DFT results

Crystal & Symmetry & Functional & Remark & E$_{form}$ [eV per atom] \\
\hline
Ag$_{2}$Al$_{2}$SeS$_{3}$ & C2 & HSE06 & - & -0.87 \\
La3Cu & P4/mmm & PBEsol & - & -0.04 \\
CuGeBiTe & R3m & r2SCAN+D3(BJ)-ATM & - & 0.04 \\
MgSc$_{2}$Ga & P4/mmm & r2SCAN & - & -0.37 \\
TlZnInI$_{2}$Br$_{4}$ & C2 & PBEsol & - & -0.86 \\
CaAg$_{2}$Se$_{4}$ & I4$_{1}$/a & r2SCAN+D3(BJ) & - & -0.60 \\
Ca$_{2}$OsO$_{6}$ & P$\bar{3}$ & RPA@r2SCAN & - & -1.97 \\
RuRh$_{2}$Pt & I$\bar{4}$m2 & PET-OMat-S (machine-learned potential) & - & 0.01 \\
AgY$_{2}$AsTe$_{2}$ & I$\bar{4}$m2 & LDA & doubtful: it includes the strain energy of another functional's geometry & -0.73 \\
Mg2NH & R-3m & PBEsol & - & -0.60 \\
SrCa$_{2}$SSe$_{2}$ & Immm & vdW-DF3-opt1 & - & -2.20 \\
Zn$_{4}$HfSn$_{3}$O$_{12}$ & P$\bar{1}$ & MACE-MPA-0 (machine-learned potential) & - & -1.92 \\
Sn$_{2}$HgZn$_{3}$Te$_{6}$ & P3m1 & r2SCAN & - & -0.29 \\
ordered Zr$_{0.5}$Ti$_{0.5}$Zn$_{5}$ & C2/m & PET-OMAD-S (machine-learned potential) & - & -0.17 \\
NbMo$_{4}$Si & Amm2 & vdW-DF3-opt1 & - & -0.11 \\
Hf$_{2}$WAl$_{3}$ & R$\bar{3}$m & r2SCAN+SOC & - & -0.40 \\
B$_{6}$Ge & R$\bar{3}$m & rev-vdW-DF2 & - & 0.07 \\
SrCdZnSi$_{2}$ & I$\bar{4}$m2 & HSE06 & - & -0.24 \\
Ga2BiSbS4 & P2 & LDA & - & -0.53 \\
TiWB & Cmcm & PBEsol & - & -0.62 \\
Ag2ZnSiS2Te2 & Fmm2 & HSE06 & - & -0.38 \\
Zr$_{8}$Fe$_{3}$Ni & P422 & LAK & doubtful: it includes the strain energy of another functional's geometry & 0.14 \\
MgHgSn$_{2}$As$_{3}$P & P1 & r2SCAN & - & -0.23 \\
Ca$_{2}$C & Fm$\bar{3}$m & HSE06 & - & 0.36 \\
Ca$_{2}$MnNi$_{2}$ & C2/m & PBEsol & - & 0.01 \\
Ag$_{2}$In$_{3}$ & P$\bar{3}$m1 & PBEsol & - & 0.00 \\
Cd$_{6}$S$_{3}$SeTe$_{2}$ & P3m1 & r2SCAN+rVV10 & - & -0.67 \\
Mn$_{2}$BiS & R$\bar{3}$m & HSE06 & - & -0.52 \\
CrSbF6 & R-3 & r2SCAN & - & -2.70 \\
Ti2Ru & P-3m1 & PBEsol & - & -0.47 \\
Ga$_{2}$Se$_{3}$S$_{2}$ & Cm & rVV10 & - & -0.38 \\
Ca3PdAg2 & P4/mmm & r2SCAN & - & -0.42 \\